DFT results

Task: estimate the PBEsol result for GdVO4 (I41/amd) (+0.75% biaxial strain in the (100) plane).
Answer: largest spin moment on one atom 6.785 μB, energy relative to the unstrained cell 1.248 meV/atom and mean in-plane stress, positive in tension 2.269 GPa

Q: What does PBEsol+SOC give for Mn2InGa (P4/mmm)?
A: The density of states within about 0.2 eV of the Fermi level is 0.514 states/eV per atom, the largest spin moment on one atom is 2.655 μB and the largest orbital moment on one atom, in size is 0.018 μB.